Calculated properties

β-carborundum by r2SCAN (remark: doubtful: it includes the strain energy of another functional's geometry) -> relative total energy (P63mc phase taken as zero) 0.17 meV per atom